| Formula | Case | Method | Remark | Initial-state Ga 1s binding-energy shift (relative to its element's mean in the defect-free film) [eV] | Initial-state Ga 1s binding-energy shift (relative to the same atom without the defect) [eV] |
|---|---|---|---|---|---|
| melt-quenched amorphous InGaZnO₄ (quench rate 270 K/ps) | Ga atom (bonded to 4 O; 3.03 Å from the defect) at an O vacancy holding one H (charge -1; as H on metal; the missing O was bonded to 2 In and 2 Zn; nearest metals Zn at 1.7 Å, Zn at 1.9 Å, In at 2.7 Å, In at 2.7 Å and Ga at 3.2 Å) | r2SCAN | not checked against measurements; a learned potential made the glass; metals trap two of the electrons, and in HSE06 such forms are almost never as stable as charge +1; includes a lasting rearrangement of the glass; without the cell's charged background, about 0.2 eV higher per unit of positive charge; with the core hole its sign may differ | 0.45 | 0.47 |
| amorphous Ga2O3 | Ga atom (bonded to 5 O; 3.79 Å from the defect) at an O vacancy holding two H (charge +2; as one H on metal and a hydroxyl; the missing O was bonded to 4 Ga; nearest metals Ga at 1.8 Å, Ga at 2.1 Å, Ga at 2.2 Å, Ga at 2.4 Å and Ga at 3.3 Å) | r2SCAN | not checked against measurements; a learned potential made the glass; without the cell's charged background, about 0.2 eV higher per unit of positive charge; with the core hole its sign may differ | 0.29 | 0.18 |